Calculated properties

monoclinic Ra3AsI3 [Cc] | r2SCAN+rVV10 | density ρ: 6.35 g/cm^3 | decomposition energy ΔE_d (compound minus competing phases): 25 meV atom⁻¹ | cohesive energy (E_coh): 3.56 eV atom⁻¹